First-principles data

compound & space group & method & bulk modulus K [GPa] \\
\hline
Pm-Cu compound PmCu3 & P6_3/mmc & r2SCAN & 86 \\
Y-Mg-Al compound Y3MgAl2 & P-3m1 & r2SCAN+rVV10 & 60 \\